Relaxed structures from a DFT study of the asymmetric 12.7° tilt grain boundary about [110], (-6 6 7)/(-7 7 5) in CsCl-type NiAl

They can include metastable forms and reference structures, such as a clean host or a free molecule. Learned potentials proposed many of the starting structures, and made any amorphous part.

A form of the boundary (268 Al and 268 Ni atoms), relaxed in r2SCAN:
536
Lattice="4.05 0 -0.001 2.025 22.3665 0.0042 -1.9971 -0.2095 69.9577" pbc="T T T"
Al 3.038 11.183 0
Ni 3.038 1.759 0.177
Al 5.062 14.689 0.165
Al 3.038 18.203 0.419
Ni 1.013 5.282 0.505
Ni 3.038 8.786 0.718
Al 5.063 21.723 0.765
Ni 5.063 12.29 0.873
Al 1.013 2.879 1.12
Ni 3.038 15.796 1.056
Al 3.038 6.39 1.413
Ni 5.063 19.318 1.353
Al 1.013 9.894 1.598
Ni 1.013 0.474 1.706
Al 3.038 13.398 1.752
Al 5.063 16.915 1.963
Ni 3.038 3.998 2.059
Ni 1.013 7.503 2.31
Al 3.038 20.436 2.296
Ni 3.038 11.001 2.473
Ni 5.063 14.506 2.624
Al 3.038 1.595 2.651
Ni 3.038 18.026 2.882
Al 1.013 5.107 2.982
Al 3.038 8.607 3.196
Ni 5.063 21.554 3.235
Al 1.013 12.108 3.344
Al 3.038 15.624 3.516
Ni 1.013 2.711 3.6
Al 5.063 19.15 3.823
Ni 3.038 6.222 3.902
Ni 1.014 9.716 4.076
Al 1.014 0.309 4.178
Ni 3.039 13.221 4.214
Ni 5.063 16.737 4.411
Al 3.038 3.827 4.54
Al 1.014 7.325 4.795
Ni 3.038 20.272 4.768
Al 3.039 10.818 4.946
Ni 3.039 1.425 5.126
Al 5.064 14.329 5.082
Al 3.039 17.863 5.336
Ni 1.014 4.942 5.482
Ni 3.039 8.429 5.686
Al 5.064 21.389 5.705
Ni 1.014 11.925 5.814
Ni 3.039 15.442 5.954
Al 1.014 2.547 6.08
Ni 5.064 18.985 6.292
Al 3.039 6.047 6.395
Ni 1.014 0.14 6.648
Al 1.014 9.53 6.562
Al 3.039 13.031 6.669
Al 5.064 16.567 6.847
Ni 3.039 3.668 7.04
Al 3.039 20.098 7.238
Ni 1.014 7.153 7.303
Ni 3.039 10.638 7.424
Ni 5.064 14.138 7.521
Al 3.039 1.264 7.597
Ni 3.039 17.677 7.769
Al 1.014 4.773 7.987
Al 3.039 8.255 8.19
Ni 5.064 21.218 8.17
Al 1.014 11.738 8.282
Al 3.039 15.264 8.382
Ni 1.014 2.377 8.562
Al 5.064 18.813 8.758
Ni 3.039 5.89 8.915
Al 1.014 -0.029 9.115
Ni 1.014 9.361 9.063
Ni 3.039 12.857 9.122
Ni 5.064 16.37 9.245
Al 3.039 3.502 9.547
Ni 3.039 19.944 9.718
Al 1.014 6.984 9.827
Al 3.039 10.458 9.915
Al 1.014 13.965 9.957
Ni 3.039 1.074 10.051
Al 3.039 17.536 10.179
Ni 1.014 4.621 10.523
Al 5.064 21.047 10.638
Ni 3.039 8.087 10.723
Ni 1.014 11.582 10.757
Ni 3.039 15.09 10.782
Al 1.014 2.222 11.03
Ni 5.064 18.689 11.275
Al 3.039 5.727 11.457
Al 1.014 9.19 11.577
Al 3.039 12.677 11.574
Al 5.065 16.23 11.627
Ni 3.039 22.149 11.596
Ni 3.039 3.361 12.095
Al 3.039 19.753 12.239
Ni 1.014 6.83 12.405
Ni 3.039 10.306 12.415
Ni 1.014 13.801 12.379
Al 3.039 0.922 12.471
Ni 3.04 17.318 12.519
Al 1.014 4.462 13.085
Ni 5.065 20.903 13.098
Al 1.014 11.42 13.236
Al 3.039 14.905 13.184
Al 3.039 7.944 13.258
Ni 1.015 2.01 13.462
Al 5.064 18.55 13.776
Ni 5.065 16.029 13.944
Ni 3.04 5.597 14.037
Ni 3.04 12.554 14.036
Ni 1.015 9.057 14.121
Al 3.04 21.882 14.106
Al 3.038 3.203 14.569
Ni 3.039 0.755 14.791
Al 1.014 13.698 14.816
Al 3.039 17.142 14.807
Al 3.039 10.228 14.919
Al 1.014 6.651 15.016
Ni 3.04 19.47 15.347
Ni 3.04 14.861 15.591
Al 5.065 20.864 15.649
Ni 1.015 11.378 15.722
Ni 3.039 7.907 15.785
Al 1.014 1.706 15.862
Ni 1.014 4.238 16.226
Al 1.015 16.019 16.304
Al 3.04 12.585 16.496
Al 1.014 9.059 16.647
Ni 3.04 21.791 16.624
Al 3.039 5.681 16.746
Ni 3.04 17.245 17.052
Al 5.065 18.578 17.096
Ni 3.039 0.742 17.275
Ni 1.015 13.779 17.258
Al 3.04 3.132 17.39
Ni 3.039 10.301 17.421
Ni 1.014 6.728 17.661
Ni 3.04 19.69 17.943
Al 3.04 15.047 17.982
Ni 1.016 2.163 18.114
Al 1.015 11.547 18.197
Al 3.039 8.043 18.391
Al 5.066 21.048 18.424
Ni 1.015 16.418 18.62
Al 1.015 4.501 18.868
Ni 3.04 12.821 18.945
Ni 3.041 22.294 19.114
Ni 1.014 9.307 19.153
Al 3.041 17.647 19.301
Ni 3.04 5.843 19.506
Al 3.04 1.293 19.605
Al 1.015 14.142 19.654
Ni 5.066 18.93 19.678
Al 3.04 10.59 19.912
Al 1.014 7.107 20.213
Ni 3.04 15.442 20.341
Al 3.041 20.171 20.334
Ni 1.015 2.458 20.497
Ni 1.015 11.904 20.649
Al 3.04 3.752 20.85
Ni 3.04 8.381 20.927
Ni 5.066 21.446 20.889
Al 1.016 16.723 20.995
Ni 1.015 4.984 21.426
Al 3.04 13.192 21.367
Al 1.015 0.3 21.542
Ni 3.041 18.006 21.641
Al 1.015 9.671 21.66
Ni 3.04 1.602 22.121
Al 3.04 6.238 22.1
Ni 1.015 14.486 22.061
Al 5.065 19.271 22.15
Ni 3.04 10.963 22.38
Ni 1.015 7.483 22.747
Al 3.04 15.775 22.733
Al 1.015 2.86 22.816
Ni 3.04 20.507 22.786
Al 1.015 12.255 23.098
Ni 3.041 4.117 23.39
Ni 1.015 17.072 23.387
Al 5.065 21.787 23.368
Al 3.04 8.767 23.457
Ni 3.041 13.552 23.802
Ni 1.016 0.675 23.977
Al 1.016 5.366 23.985
Al 3.04 18.339 24.011
Ni 1.016 10.048 24.149
Al 1.015 14.844 24.474
Al 3.041 1.942 24.607
Ni 3.041 6.611 24.632
Ni 5.065 19.612 24.605
Al 3.04 11.333 24.854
Ni 3.04 16.133 25.141
Ni 1.016 3.209 25.246
Al 3.04 20.878 25.214
Al 1.016 7.88 25.286
Ni 1.015 12.633 25.549
Al 1.015 17.411 25.789
Ni 5.066 22.133 25.829
Al 3.041 4.467 25.861
Ni 3.041 9.144 25.954
Al 3.041 13.914 26.236
Al 1.016 1.034 26.442
Ni 3.041 18.693 26.418
Ni 1.016 5.725 26.487
Al 1.016 10.427 26.64
Ni 1.016 15.201 26.901
Al 5.066 19.957 27.034
Ni 3.041 2.298 27.065
Al 3.041 6.989 27.133
Ni 3.041 11.71 27.32
Al 3.041 16.481 27.564
Al 1.016 3.562 27.704
Ni 3.041 21.223 27.657
Ni 1.016 8.251 27.784
Al 1.016 12.991 28.007
Ni 1.016 17.763 28.207
Al 3.041 0.124 28.273
Ni 3.042 4.827 28.334
Al 3.041 9.526 28.45
Ni 3.041 14.276 28.681
Al 3.041 19.032 28.843
Ni 1.016 1.385 28.897
Al 1.017 6.09 28.971
Ni 1.016 10.798 29.121
Al 1.016 15.556 29.34
Al 3.041 2.652 29.526
Ni 1.016 20.308 29.467
Ni 3.042 7.354 29.617
Al 3.041 12.077 29.793
Ni 3.041 16.835 29.998
Al 3.041 21.572 30.095
Ni 1.017 3.916 30.164
Al 1.017 8.624 30.272
Ni 1.016 13.359 30.466
Al 1.016 18.11 30.639
Ni 3.042 0.47 30.722
Al 3.042 5.184 30.801
Ni 3.042 9.893 30.933
Al 3.041 14.635 31.13
Al 1.017 1.738 31.348
Ni 3.041 19.384 31.277
Ni 1.017 6.45 31.444
Al 1.017 11.171 31.598
Ni 1.016 15.915 31.786
Al 1.017 20.651 31.906
Ni 3.042 3.003 31.981
Al 3.042 7.721 32.094
Ni 3.042 12.447 32.262
Al 3.042 17.188 32.437
Ni 3.042 21.919 32.537
Al 1.017 4.274 32.62
Ni 1.017 8.992 32.748
Al 1.017 13.722 32.928
Ni 1.017 18.462 33.081
Al 3.042 0.821 33.166
Ni 3.042 5.542 33.263
Al 3.042 10.266 33.41
Ni 3.042 14.999 33.584
Al 3.042 19.731 33.717
Ni 1.017 2.088 33.795
Al 1.017 6.815 33.911
Ni 1.017 11.539 34.073
Al 1.017 16.269 34.238
Ni 1.017 21.001 34.348
Al 3.043 3.359 34.432
Ni 3.043 8.086 34.563
Al 3.043 12.813 34.734
Ni 3.043 17.544 34.885
Al 1.018 -0.097 34.979
Ni 1.018 4.628 35.072
Al 1.018 9.359 35.223
Ni 1.018 14.086 35.394
Al 1.018 18.813 35.525
Ni 3.043 1.17 35.61
Al 3.043 5.902 35.719
Ni 3.043 10.632 35.885
Al 3.043 15.357 36.046
Al 1.018 2.441 36.241
Ni 3.043 20.084 36.162
Ni 1.018 7.172 36.373
Al 1.018 11.906 36.547
Ni 1.018 16.63 36.694
Al 1.018 21.351 36.791
Ni 3.044 3.71 36.876
Al 3.043 8.45 37.029
Ni 3.043 13.179 37.209
Al 3.043 17.898 37.337
Ni 1.019 0.252 37.42
Al 1.019 4.983 37.52
Ni 1.019 9.725 37.695
Al 1.018 14.45 37.863
Ni 1.019 19.169 37.976
Al 3.044 1.521 38.051
Ni 3.044 6.257 38.171
Al 3.044 11.001 38.359
Ni 3.044 15.721 38.513
Al 3.044 20.434 38.609
Ni 1.019 2.787 38.68
Al 1.019 7.536 38.828
Ni 1.019 12.278 39.024
Al 1.019 16.987 39.156
Ni 1.019 21.701 39.235
Al 3.044 4.062 39.318
Ni 3.044 8.813 39.492
Al 3.044 13.547 39.685
Ni 3.044 18.256 39.793
Al 1.019 0.6 39.862
Ni 1.019 5.337 39.959
Al 1.019 10.095 40.164
Ni 1.019 14.818 40.34
Al 1.019 19.519 40.431
Ni 3.044 1.864 40.49
Al 3.044 6.616 40.617
Ni 3.044 11.373 40.836
Al 3.044 16.082 40.986
Al 1.019 3.14 41.114
Ni 3.044 20.787 41.06
Ni 1.02 7.896 41.276
Al 1.019 12.645 41.507
Ni 1.019 17.345 41.623
Al 1.019 22.047 41.684
Ni 3.045 4.408 41.75
Al 3.045 9.181 41.95
Ni 3.044 13.921 42.173
Ni 1.02 0.949 42.3
Al 3.044 18.609 42.253
Al 1.02 5.691 42.393
Ni 1.02 10.461 42.637
Al 1.019 15.182 42.824
Al -1.005 2.214 42.924
Ni 1.019 19.874 42.892
Ni 3.045 6.97 43.056
Al 3.045 11.744 43.317
Ni 1.02 3.478 43.539
Ni 3.044 16.447 43.47
Al 3.045 21.137 43.516
Al 1.02 8.258 43.721
Ni 1.02 13.028 44.003
Ni -1.005 0.039 44.128
Al 1.019 17.704 44.096
Al 3.045 4.761 44.168
Ni 3.045 9.538 44.408
Al 1.02 1.293 44.743
Al 3.045 14.292 44.672
Ni 3.044 18.963 44.711
Ni 1.02 6.039 44.816
Al 1.02 10.838 45.103
Ni 1.02 15.561 45.325
Ni -1.005 2.56 45.352
Al 1.02 20.23 45.35
Al 3.045 7.328 45.483
Ni 3.045 12.124 45.809
Al 1.02 3.833 45.946
Al 3.045 16.805 45.972
Ni 3.045 21.497 45.98
Ni 1.02 8.62 46.156
Al 1.02 13.405 46.501
Al -1.005 0.384 46.589
Ni 3.045 5.1 46.57
Ni 1.02 18.054 46.567
Al 3.045 9.916 46.86
Al 3.045 19.312 47.141
Ni 1.02 1.664 47.172
Al 1.02 6.397 47.224
Ni 3.045 14.688 47.21
Ni 1.02 11.208 47.577
Al -1.005 2.901 47.807
Ni 1.02 20.569 47.836
Ni 3.045 7.686 47.896
Al 1.02 15.933 47.857
Ni 1.02 4.166 48.316
Al 3.046 12.501 48.298
Al 3.045 21.872 48.415
Ni 3.045 17.188 48.531
Al 1.02 8.979 48.59
Al 3.045 5.448 48.962
Ni 1.021 13.79 49.03
Ni -1.005 0.726 49.069
Al 1.021 18.42 49.107
Ni 3.046 10.267 49.308
Ni 3.046 19.714 49.461
Al 1.02 2.001 49.623
Ni 1.02 6.73 49.616
Al 3.046 15.065 49.744
Al 1.021 11.582 50.045
Ni -1.005 3.242 50.279
Al 3.045 8.029 50.304
Al 1.02 20.878 50.352
Ni 1.021 16.328 50.451
Al 1.02 4.524 50.656
Ni 1.02 -0.123 50.843
Ni 3.046 12.865 50.805
Ni 1.021 9.351 51.012
Al 3.045 17.67 51.089
Ni 3.045 5.753 51.337
Al -1.005 1.124 51.534
Al 1.021 14.128 51.566
Al 3.046 10.625 51.76
Ni 3.045 20.009 51.843
Ni 1.02 2.481 52.015
Al 1.02 7.124 51.976
Ni 3.047 15.444 52.296
Ni 1.021 11.871 52.536
Al 1.02 19.04 52.568
Ni 3.046 8.393 52.699
Ni 1.021 21.429 52.682
Al -1.005 3.594 52.861
Ni 1.021 4.927 52.906
Al 1.021 16.49 53.211
Ni 1.021 0.38 53.333
Al 3.046 13.112 53.31
Al 1.021 9.587 53.461
Al 3.046 6.153 53.654
Ni 3.046 17.933 53.731
Al 3.047 20.465 54.095
Ni 3.046 10.793 54.236
Ni 1.021 14.265 54.172
Al -1.004 1.308 54.308
Ni 1.021 7.311 54.366
Ni 1.02 2.702 54.61
Al 3.046 15.521 54.941
Al 1.021 11.944 55.038
Al 1.022 5.029 55.15
Al 3.046 8.474 55.141
Ni 1.021 21.416 55.166
Al 1.022 18.968 55.388
Ni 3.046 13.114 55.837
Al 1.021 0.289 55.851
Ni 1.021 9.617 55.921
Ni 1.021 16.575 55.92
Ni -1.004 6.142 56.013
Al -1.004 3.621 56.181
Ni 3.046 20.161 56.495
Al 3.046 10.752 56.722
Al 1.021 14.227 56.699
Al 1.021 7.266 56.773
Ni -1.004 1.268 56.859
Al 3.047 17.709 56.873
Ni 1.021 4.854 57.439
Ni 1.021 11.866 57.542
Al 1.021 21.249 57.487
Ni 3.046 8.371 57.578
Ni 3.046 15.342 57.552
Al 1.021 2.419 57.718
Ni 1.021 18.81 57.863
Al -1.004 5.941 58.33
Ni 1.021 0.023 58.361
Al 1.021 9.495 58.383
Al 3.046 12.982 58.38
Al 1.022 16.445 58.501
Ni -1.003 3.483 58.682
Al 3.046 19.95 58.928
Ni 1.021 7.082 59.175
Ni 3.046 10.59 59.2
Ni 1.021 14.085 59.234
Al -1.004 1.124 59.32
Ni 3.047 17.551 59.434
Al 1.021 4.636 59.779
Ni 1.022 21.097 59.906
Al 3.046 8.207 60.001
Al 1.021 11.714 60.042
Al 3.047 15.187 60.13
Ni 1.021 2.228 60.239
Al 1.022 18.669 60.411
Ni -1.004 5.802 60.712
Al 1.021 -0.166 60.838
Ni 1.021 9.315 60.835
Ni 3.047 12.811 60.894
Ni 1.022 16.282 61.043
Al -1.004 3.359 61.199
Ni 3.047 19.795 61.395
Al 1.021 6.908 61.575
Al 3.046 10.434 61.676
Ni -1.003 0.953 61.787
Al 1.022 13.916 61.767
Al 3.047 17.399 61.97
Ni 1.022 4.495 62.188
Ni -1.004 8.034 62.436
Al 1.022 20.908 62.36
Ni 1.021 11.534 62.534
Al 1.022 2.073 62.719
Ni 3.047 15.018 62.654
Ni 1.022 18.504 62.917
Al -1.003 5.605 63.11
Al 1.021 9.14 63.288
Ni 3.046 22.031 63.309
Al 3.046 12.641 63.395
Al 1.022 16.124 63.563
Ni -1.003 3.187 63.665
Al 3.047 19.624 63.877
Ni 1.022 6.73 64.003
Ni 3.047 10.246 64.144
Al -1.003 0.783 64.252
Ni 1.022 13.743 64.272
Ni 3.047 17.229 64.475
Al 1.022 4.308 64.621
Ni 1.022 20.746 64.831
Al -1.003 7.842 64.876
Al 1.022 11.354 65.012
Ni 1.022 1.9 65.189
Al 3.047 14.847 65.162
Al 1.022 18.345 65.417
Ni -1.003 5.435 65.546
Ni 1.022 8.951 65.744
Al 3.047 21.863 65.779
Ni 3.047 12.455 65.881
Al -1.003 3.021 66.134
Ni 1.022 15.95 66.056
Al 1.022 6.548 66.441
Ni 3.047 19.461 66.357
Al 3.047 10.063 66.613
Ni -1.003 0.617 66.723
Al 1.022 13.565 66.762
Al 3.047 17.064 66.975
Ni 1.022 4.145 67.075
Ni -1.003 7.665 67.333
Al 1.022 20.577 67.306
Ni 1.022 11.171 67.485
Ni 3.047 14.668 67.647
Al 1.022 1.736 67.662
Ni 1.023 18.174 67.899
Al -1.002 5.256 67.994
Al 1.022 8.774 68.205
Ni 3.048 21.697 68.251
Al 3.047 12.278 68.359
Al 1.023 15.782 68.545
Ni -1.002 2.853 68.604
Al 3.048 19.293 68.837
Ni 1.023 6.376 68.901
Ni -1.002 9.882 69.084
Al -1.002 0.449 69.192
Ni 1.023 13.386 69.24
Al 1.023 3.968 69.538
Ni 3.048 16.89 69.452
Al -1.002 7.482 69.792
Ni 1.023 20.412 69.78
